atomic C on the Al/Ru-terminated RuAl(110) surface (1.3 C atoms/nm², most stable site) was studied in rev-vdW-DF2, where its greatest distance moved by a host atom equals 0.07 angstrom and its energy cost of distorting the host lattice equals 0.09 eV. Within rev-vdW-DF2, the TS for F hopping inward at the stepped Rh(211) face (adsorbed fluorine at 5.6 atoms per nm² (4 per cell), only the most loosely bound atom going subsurface, between its most favorable sites on the surface and at most 2.15 Å below it) (remark: the saddle leads to a state with a displaced host atom) is found to have a max. host atom displacement (combined effect of all F in the cell) of 0.70 angstrom and an E_strain of the host lattice (whole cell, due to all F atoms) of 2.54 eV.